{"compound": "gaseous Mn(CO)4⁻", "system": "anion of: tetracarbonylmanganese", "method": "ωB97M-V//ωB97X-D3(BJ)", "ground state multiplicity M": 3}
{"compound": "amorphous indium gallium zinc oxide (In:Ga:Zn = 1:2:1 in atomic ratio) with interstitial hydrogen", "system": "N = 171 atoms, sample 3", "method": "HSE06 + transition-state theory with r2SCAN prefactors", "remark": "a learned potential made the glass; the activation energy is too high, to judge by measurements", "log D (base 10, D in cm²/s) for the +1 charge state at 100 °C": -18.2, "log D (base 10, D in cm²/s) for the +1 charge state at 200 °C": -14.6, "log D (base 10, D in cm²/s) for the +1 charge state at 300 °C": -12.2, "log D (base 10, D in cm²/s) for the +1 charge state at 400 °C": -10.6}
{"compound": "amorphous oxide of In and Ga in the atomic ratio 1:2", "system": "O atom (of a hydroxyl; neighbours Ga at 2.08 Å (which has 6 O), Ga at 2.09 Å (6 O), In at 2.26 Å (4 O); H at 0.969 Å; 0.97 Å from the defect) at interstitial H (charge -1; as a hydroxyl; nearest metals Ga at 2.3 Å, Ga at 2.5 Å, In at 2.7 Å, Ga at 2.9 Å and In at 3.1 Å)", "method": "HSE06 ΔSCF on r2SCAN geometries", "remark": "a learned potential made the glass; metals trap two of the electrons, and in HSE06 such forms are almost never as stable as charge +1; without the cell's charged background, about 0.2 eV higher per unit of positive charge", "O 1s chemical shift in binding energy, referenced to the average of all O sites in the defect-free film [eV]": 1.66}
{"compound": "amorphous InGaZnO4 (cooled at 270 K/ps)", "system": "O atom (bonded to 1 In and 2 Ga; 2.37 Å from the defect) at interstitial H (charge -1; as a hydroxyl; nearest metals Zn at 2.1 Å, Ga at 2.3 Å, Ga at 2.5 Å, In at 2.9 Å and In at 3.2 Å)", "method": "DFT (r2SCAN)", "remark": "not checked against measurements; a learned potential made the glass; metals trap two of the electrons, and in HSE06 such forms are almost never as stable as charge +1; includes a lasting rearrangement of the glass; without the cell's charged background, about 0.2 eV higher per unit of positive charge; with the core hole its sign may differ", "initial-state O 1s core-level binding energy shift relative to the O average in the defect-free film [eV]": -0.18, "defect-induced initial-state shift in the O 1s binding energy of the same atom [eV]": -0.46}
{"compound": "the reaction AlBrCl2* → AlBrCl* + Cl* on Al-terminated Al3Ta(110)", "method": "rev-vdW-DF2", "remark": "this method missed its lab check", "Ea from the adsorbed reactant [eV]": 0.50, "apparent activation energy relative to the gas-phase reactant [eV]": -1.87}
{"compound": "loss of one ligand from Ru(acac)2* to give Ru(acac)* + acac* on Ru(10-11)", "system": "acac: acetylacetonate", "method": "harmonic transition-state theory on rev-vdW-DF2", "remark": "this method missed its lab check on barriers; close to its periodic image, so may depend on the cell's size; no saddle, and the path may rise further", "log10 of the reverse rate constant in s⁻¹ at 300 °C, per site at unit coverages": -1.8}
{"compound": "HfO2:Ti (9.38 cat%) in the monoclinic P21/c phase", "system": "relaxed lattice parameters and positions (zero stress), one Hf29Ti3O64 SQS, no configurational averaging", "method": "DFT-LDA", "remark": "not checked against measurements", "relative energy with respect to the ferroelectric Pca2_1 phase [meV per formula unit]": -55.9}
{"compound": "atomic Cl adsorbed on Ir(111), with a quarter layer of O in fcc hollows (2×2)", "system": "areal density of adsorbates: 0.98 nm⁻²", "method": "rev-vdW-DF2", "shortest Cl-Ir bond length between adsorbate and surface [Å]": 2.30}
{"compound": "PtSi", "space_group": "Pnma", "system": "free-standing 1.12 nm thick (100) film, 16 atomic layers, both faces Si-terminated and cut 0.96 Å above the next Pt layer, 300 K, current along [010]", "method": "PBEsol on rescaled r2SCAN geometries", "remark": "not checked against measurements", "Sharvin conductance per unit width with EF shifted by -0.2 eV [G₀/nm]": 6.60, "Sharvin conductance per unit width with EF shifted by -0.1 eV [G₀/nm]": 6.28, "Sharvin conductance per unit width with EF shifted by +0.1 eV [G₀/nm]": 6.12, "Sharvin conductance per unit width with EF shifted by +0.2 eV [G₀/nm]": 5.77}
{"compound": "RhCl(CO)2* + O* → RhCl(CO)* + CO2* on Rh(211)", "method": "RPBE//rev-vdW-DF2", "remark": "this method puts whole depositions too far uphill", "reaction energy at infinite separation of the adsorbed species [eV]": 0.44}
{"compound": "4H-SiC", "space_group": "P63mc", "system": "Pd on Si's site, on the hexagonal site of Si, net spin 1 μB at charge +1 and 2 μB at charge 0", "method": "DFT (r2SCAN)", "remark": "such barriers missed their lab check, and real ones can be far lower", "Marcus barrier for valence-band hole capture by the 0 charge state [eV]": 0.20}
{"compound": "fluorinated α-Al2O3(0001), with 15.3 bridging F per nm²", "system": "recoil ejection of F from the surface, kick along the outward normal to the F atom, which has 2 F-Al bonds to the surface and is outermost, 1.37 nm² cell at 0 K, one trajectory after a recoil of 9.357 eV", "method": "r2SCAN molecular dynamics", "ΔE_pot at 5.65 fs [eV]": 1.27, "ΔE_pot at 11.98 fs [eV]": 3.26, "ΔE_pot at 18.1 fs [eV]": 4.66, "ΔE_pot at 26.81 fs [eV]": 6.01, "ΔE_pot at 37.33 fs [eV]": 6.93, "ΔE_pot at 49.78 fs [eV]": 7.47}
{"compound": "dissociative attachment process e + BrNO → O⁻ + NBr in the gas phase", "method": "CCSD(T)//ωB97X-D3(BJ)", "remark": "not checked against measurements", "thermochemical threshold at 0 K [eV]": 4.03}
{"compound": "Mo(CO)6 adsorbed on AlN(0001), with NH2 on three in four of the top Al atoms and NH3 on the rest", "system": "coverage 1.00 per nm², intact", "method": "rev-vdW-DF2//r2SCAN+rVV10", "remark": "not checked against measurements; the slab has an unscreened polarization field", "energy of adsorption, negative when adsorption is favorable [eV]": -0.35}
{"compound": "layered hexagonal (held flat) Al0.83Sc0.17N with compensating vacancies on 2.08% of the cation sites and compensating vacancies on 2.08% of the N sites", "system": "relaxed lattice parameters and positions (zero stress), one Al39Sc8N47 SQS, no configurational averaging", "method": "r2SCAN+rVV10", "cell volume per cation [Å3]": 20.64, "c/a ratio": 1.266}
{"compound": "RhSi (rhodium silicide)", "space_group": "Pnma, No. 62", "system": "rhodium antisite on the silicon site", "method": "r2SCAN + defect scattering theory", "remark": "not checked against measurements; only the initial slope, as a whole at.% may add far less", "Tr(Δρ0)/(3c) (c → 0) [μΩ cm per at.%]": 261, "residual resistivity increase per at.% of defects along [100], dilute limit [μΩ cm per at.%]": 584, "specific residual resistivity along the b axis (dilute limit) [μΩ cm per at.%]": 39.6, "residual resistivity increase per at.% of defects along [001], dilute limit [μΩ cm per at.%]": 158}
{"compound": "amorphous InGaZnO_x (In/Ga/Zn molar ratio 1/3/2)", "system": "O atom (bonded to 2 Ga and 1 Zn; 3.84 Å from the defect) at interstitial H (charge -1; as H on metal; nearest metals Zn at 1.8 Å, In at 1.8 Å, Ga at 2.6 Å, Zn at 2.9 Å and Zn at 3.0 Å)", "method": "DFT (r2SCAN)", "remark": "not checked against measurements; a learned potential made the glass; usually not the lowest form at this charge; without the cell's charged background, about 0.2 eV higher per unit of positive charge; with the core hole its sign may differ", "initial-state O 1s core-level binding energy shift relative to the O average in the defect-free film [eV]": 0.21, "defect-induced initial-state shift in the O 1s binding energy of the same atom [eV]": -0.13}
{"compound": "amorphous oxide of Ga and Zn in the atomic ratio 2:1", "system": "O atom (neighbours Ga at 1.89 Å (which has 4 O), Ga at 1.90 Å (3 O), Ga at 2.05 Å (6 O), Ga at 2.34 Å (5 O); 3.51 Å from the defect) at an O vacancy holding one H (charge 0; as H on metal; the missing O was bonded to 3 Ga; nearest metals Ga at 1.6 Å, Ga at 2.1 Å, Ga at 2.1 Å, Zn at 3.4 Å and Ga at 3.5 Å)", "method": "DFT (r2SCAN)", "remark": "a learned potential made the glass; this form is never the stable one in HSE06", "s-orbital spin population in the atom's PAW sphere [electrons]": 0.004, "atomic p spin population (PAW sphere) [electrons]": 0.041}
{"compound": "vacuum-separated HfO2 (100) slab containing 8 cation planes and constructed from the tetragonal structure (space group P42/nmc)", "system": "indices based on a 3.6 × 3.6 × 5.2 Å unit cell, F substituted for 2 O per 37 Å² on each face, 2 F per O removed", "method": "r2SCAN on r2SCAN+rVV10 geometries", "remark": "not checked against measurements; it may have no barrier to the lower form; only metastable", "surface energy (mean of both faces, relative to the crystal and free HF and H2O at 0 K) [J/m2]": -0.5, "excess energy over the bulk monoclinic (P21/c) polymorph and free HF and H2O molecules at 0 K [meV per cation]": 13.2, "vacuum-level difference ΔE_vac between the two sides (absolute value) [eV]": 0.00}
{"compound": "amorphous InGaZnO_x (In/Ga/Zn molar ratio 1/1/2)", "system": "Zn atom (neighbours O at 1.97, 1.98 and 2.17 Å; H at 1.53 Å; nearest metal Zn at 2.83 Å; 1.53 Å from the defect) at interstitial H (charge -1; as H on metal; nearest metals Zn at 1.5 Å, In at 2.0 Å, In at 3.3 Å, Zn at 3.6 Å and In at 3.7 Å)", "method": "HSE06 ΔSCF on r2SCAN geometries", "remark": "not checked against measurements; a learned potential made the glass; usually not the lowest form at this charge; includes a lasting rearrangement of the glass; without the cell's charged background, about 0.2 eV higher per unit of positive charge", "Zn 2p chemical shift in binding energy, referenced to the average of all Zn sites in the defect-free film [eV]": 0.38}
{"compound": "reaction InHFCl⁺(g) → InHF⁺(g) + Cl(g)", "method": "ωB97M-V//ωB97X-D3(BJ)", "remark": "not checked against measurements", "ΔE_diss(0 K) [eV]": 0.63}
{"compound": "ZB gallium(III) arsenide", "system": "gallium vacancy, charge -1, spin 1, about C3v symmetry, nucleus: Ga with 4 As at 2.44 to 2.47 Å, 2.44 Å from the atom with the most spin, mean of 3 alike", "method": "PBEsol on HSE06 geometries", "remark": "probably depends on the cell's size", "atomic spin population (Voronoi partitioning) [electrons]": 0.011}
{"compound": "Pca21-phase ZrO2 with aluminum on 6.25% of its cation sites, 1.56% of its O sites vacant to compensate and a further 1.56% vacant without compensation", "system": "relaxed lattice parameters and positions (zero stress), one Zr30Al2O62 SQS, no configurational averaging", "method": "DFT (r2SCAN)", "remark": "not checked against measurements", "theoretical E_gap (counting any defect levels) [eV]": 1.5}
{"compound": "hydroxylated monoclinic ZrO2 (-111) surface with a bridging OH density of 4.5 nm⁻²", "system": "reaction [C4H8O]H* + HfCl4 → [C4H8O]HfCl3* + HCl at a full inhibitor layer of butanal (bound by butanal + H* → C4H9O*; 3.0 per nm²), less one molecule per cell,, supercell area 1.33 nm², p_gas = 10 Pa", "method": "transition-state theory on rev-vdW-DF2//r2SCAN+rVV10", "remark": "not checked against measurements; an unconfirmed saddle; with estimated vibrations", "log10 of the site-normalized net reaction rate in s⁻¹ at 150 °C, with competing channels neglected": -13.4, "log10 of the site-normalized net reaction rate in s⁻¹ at 250 °C, with competing channels neglected": -8.4, "log10 of the site-normalized net reaction rate in s⁻¹ at 350 °C, with competing channels neglected": -4.9}
{"compound": "borophosphosilicate glass with three B and two P to 14 Si (modelled as Si28B6P4O75)", "system": "reaction P=O + H2O → P(OH)-OH of one molecule with one P=O bond, at one 1.45 Å bond picked as typical, with the attacked P bonded to O at 1.45, O at 1.57, O at 1.57 and O at 1.58 Å, and the double bond's O to P at 1.45 Å, the 1st of 2 such", "method": "r2SCAN+rVV10", "remark": "barely checked against measurements; the glass is a bond-switching model; probably about 0.2 eV too low, to judge by coupled cluster on molecules", "ETS (vs. free gas + empty glass) [eV]": 0.87}
{"compound": "amorphous oxide of In and Zn in the atomic ratio 1:2", "system": "In atom (neighbours O at 2.11, 2.14, 2.14, 2.17 and 2.27 Å; H at 2.18 Å; nearest metal Zn at 3.03 Å; 2.18 Å from the defect) at interstitial H (charge 0; as H on metal; nearest metals Zn at 1.7 Å, In at 2.2 Å, Zn at 2.3 Å, Zn at 2.7 Å and In at 3.2 Å)", "method": "HSE06 on r2SCAN geometries", "remark": "a learned potential made the glass; the structure isn't a minimum in HSE06; this method's Ga and In couplings were 30 to 70% too small in two measured radicals; the isotropic part lacks core polarization; this form is never the stable one in HSE06", "isotropic ¹¹⁵In HFCC [MHz]": -188, "principal value of A(¹¹⁵In) with the smallest magnitude [MHz]": -179, "second-strongest principal hyperfine coupling to the indium-115 nucleus [MHz]": -191, "¹¹⁵In A-tensor principal value (largest by absolute value) [MHz]": -193}
{"compound": "Gd/Nb-codoped Hf0.5Zr0.5O2 in the antipolar Pbca phase, 12.5 cation% Gd and 12.5 cation% Nb", "system": "relaxed lattice parameters and positions (zero stress), one Hf12Zr12Gd4Nb4O64 SQS, no configurational averaging", "method": "DFT (PBEsol)", "remark": "not checked against measurements", "shortest lattice parameter of the pseudocubic cell [Å]": 5.033, "bpc (apc ≤ bpc ≤ cpc) [Å]": 5.090, "longest pseudocubic axis [Å]": 5.250}
{"compound": "amorphous indium gallium zinc oxide (In:Ga:Zn = 3:2:1 in atomic ratio) with interstitial fluorine", "system": "site of a twofold-coordinated fluoride anion at charge -1, F–In and F–Zn distances of 2.05 and 2.12 Å respectively, Fermi energy at the conduction band edge, with respect to ½F2", "method": "HISS", "remark": "a learned potential made the glass; not checked against measurements; one site in one model", "energy required to form the defect in charge state -1 [eV]": -3.31}
{"compound": "α-cristobalite SiO2(101) with 4.9 ≡Si-OH per nm² (one OH per surface Si bearing it)", "system": "etch step (*O)3Si(OH) + H2O(g) + H2O(g) → (*O)2Si(OH)2 + *OH + H2O(g) (H2O breaking the Si-O back bond, with a second H2O as the proton's relay), surface area of 1.63 nm² per cell", "method": "RPBE//r2SCAN+rVV10", "remark": "r2SCAN+rVV10 missed its lab check on barriers; a higher saddle may lie on the way", "E(TS) − E(adsorbed state) [eV]": 1.89, "apparent activation barrier relative to the separated reactants [eV]": 1.16, "reverse activation energy from the adsorbed products [eV]": 0.24}
{"compound": "NbI5 adsorbed on Si-terminated NbSi2(10-12)", "method": "optB88-vdW//rev-vdW-DF2", "remark": "the same calculation in rev-vdW-DF2 missed its lab check on binding energies; some starts fell apart, so it may be short-lived", "Gibbs adsorption energy within the harmonic approximation at 200 °C and 10 Pa [eV]": -1.86, "Gibbs adsorption energy within the harmonic approximation at 300 °C and 10 Pa [eV]": -1.57, "Gibbs adsorption energy within the harmonic approximation at 400 °C and 10 Pa [eV]": -1.28}
{"compound": "2×1-reconstructed Si(100) slab with both atoms of every dimer singly H-terminated", "system": "surface Si atom (bonded to H and 2 Si, and to O of the adsorbate; 0.1 Å above the adsorbate-free surface's top heavy atom; one of 2 alike) beside reacted N2O (split into N2 (with no bond to the surface) and O (on Si)), adsorbed at an areal density of 0.85/nm²", "method": "HSE06 ΔSCF on r2SCAN+rVV10 geometries", "remark": "other products may be lower", "Si 2p3/2 binding energy (referenced to the vacuum level of the adsorbate-free surface, calibrated to one measured line) [eV]": 105.07, "ΔBE(Si 2p3/2) vs. the substrate peak [eV]": 1.16}
{"compound": "gaseous NiCl2(tmeda)", "system": "tmeda: tetramethylethylenediamine", "method": "ωB97M-V//PBE0-D3(BJ)", "electronic ground-state spin multiplicity": 3}